- orthorhombic ordered CsSn0.5Ge0.5Br1.5Cl1.5 (space group Pmmm): HSE06 (remark: doubtful: it includes the strain energy of another functional's geometry) energy of mixing from Cs2SnGeBr6 and Cs2SnGeCl6 in the P4/mmm structure -7.432 meV/atom